{"formula": "hydroxylated α-cristobalite SiO2(101) with 4.9 single silanols per nm²", "case": "reaction O-WF5* + AlEt3 → O-WEtF4* + AlEt2F (ligand swap with a co-reactant; following O-H* + WF6 → O-WF5* + HF; the grafted W is bonded to one O of the surface), 1.63 nm² cell", "xc": "HSE06-D3(BJ)//r²SCAN+rVV10", "remark": "not checked against measurements", "adsorption energy before reaction (negative if bound) [eV]": -1.32, "reaction energy (from the separated reactants to the separated products) [eV]": -0.54, "reaction energy (from the separated reactants to the separated products, at the best site found) [eV]": -0.65, "reaction energy (from the separated reactants to the adsorbed products, before desorption) [eV]": -2.04, "desorption energy of the gaseous product [eV]": 1.49}
{"formula": "Si(100)-(2×1), with one Br on each dimer atom", "case": "etch step (*Si)2(*SiBr)SiBr + HF(g) → (*Si)2(*SiBr)SiF + HBr(g) (HF replacing Br), 1.18 nm² cell", "xc": "rev-vdW-DF2//r²SCAN+rVV10", "remark": "not checked against measurements", "adsorption energy before reaction (negative if bound) [eV]": -0.18, "reaction energy (from the separated reactants to the separated products) [eV]": -0.08, "reaction energy (from the separated reactants to the adsorbed products, before desorption) [eV]": -0.30, "desorption energy of the gaseous product [eV]": 0.21}